{"formula": "a-InGaZnO4 (cooling rate 270 K/ps)", "case": "In atom (neighbours O at 2.02, 2.10, 2.13, 2.14 and 2.40 Å; nearest metal Zn at 2.90 Å; 2.48 Å from the defect) at an O vacancy (charge +1; the missing O was bonded to 2 In and 1 Zn; nearest metals Zn at 1.9 Å, In at 2.2 Å, In at 2.5 Å, Zn at 2.8 Å and Zn at 3.1 Å)", "xc": "LAK on r²SCAN geometries", "remark": "a learned potential made the glass; this form is never the stable one in HSE06", "net s spin on the atom (in its PAW sphere) [electrons]": 0.001, "net p spin on the atom (in its PAW sphere) [electrons]": -0.001, "net d spin on the atom (in its PAW sphere) [electrons]": 0.000}